Simulation summary

DFT (PBEsol) gives a 2D slab of GeS (on the lattice of GeSe) (remark: doubtful) a conduction-band effective mass of 0.26 m₀.
PBE+D3(BJ) gives Zn2As2O7 [C2/m] a conduction-band effective mass of 0.29 m₀.
DFT (PBEsol) gives Ba2BiTaS6 [Fm-3m] a conduction-band effective mass of 0.58 m₀.
PBE+D3(BJ) predicts that ZrCl<sub>4</sub> [P2/c, No. 13] (+2.25% shear strain between [010] and [001]) (remark: doubtful) has a conduction-band effective mass of 3.19 m₀.